aqueous-phase ligand exchange equilibrium [Ir(NH3)4(H2O)2]³⁺ + NH3 ⇄ [Ir(NH3)5(H2O)]³⁺ + H2O | PBE0-D3(BJ)/SMD//B3LYP-D4 with 12 explicit outer waters (remark: the same calculation in ωB97M-V/SMD missed its lab check; the method's mean absolute error on like measurements is 2.2 log units) | log10 of the stability constant at 25 °C: 10.9
zinc-blende boron nitride, hydrogen interstitial (H_i), net charge -1 e | DFT-PBEsol | minimum hydrogen–boron separation r_min: 1.24 Å | k_stretch(H–B) for the nearest B: 7.6 eV/Å² | interatomic distance r between H and its 2nd–4th closest B atoms: 1.56 Å | H–B stretching force constant for the 2nd to 4th nearest B atoms: -0.7 eV/Å² | interatomic separation r(H-N) for the 3 N atoms closest to H: 1.86 Å | force constant k of the H–N stretch (3 nearest N atoms): 7.4 eV/Å²